First-principles data

Within r²SCAN+U, V$_2$ReBr$_8$ [C2/m] is found to have a total magnetic moment per atom of 0.0 μB per atom. LuB [Fm$\bar{3}$m] was studied in r2SCAN, where its total magnetic moment per atom equals 0.0 μB per atom. Within r²SCAN+U, CoMnIn$_2$O$_6$ [P2$_1$/c] is found to have a total magnetic moment per atom of 0.6 μB per atom. Within r2SCAN, MgCu4Si [F-43m] is found to have a total magnetic moment per atom of 0.0 μB per atom. HgAs2 [P-3m1] was studied in r²SCAN+D4, where its total magnetic moment per atom equals 0.0 μB per atom. Within PBE, BaZnSi [I4$_1$md] is found to have a total magnetic moment per atom of 0.0 μB per atom. Within HSE06, Ca$_2$BeWO$_6$ [I4/m] is found to have a total magnetic moment per atom of 0.0 μB per atom. Within r2SCAN, NaLu2O2N [P-3m1] is found to have a total magnetic moment per atom of 0.0 μB per atom.